Crystal, Case, Functional, Remark, C_Q(¹¹⁵In) [MHz], Quadrupolar asymmetry
a-InGaZnO₄, "In atom (neighbours O at 2.09, 2.09, 2.15, 2.17 and 2.23 Å; nearest metal Ga at 3.20 Å; 2.42 Å from the defect) at interstitial H (charge +1; as a hydroxyl; nearest metals In at 2.4 Å, In at 2.6 Å, Ga at 2.9 Å, In at 3.0 Å and Ga at 3.1 Å)", r²SCAN, "such values missed their lab check, which had only other elements; a learned potential made the glass; the sign means little, as η is near 1", -232, 0.92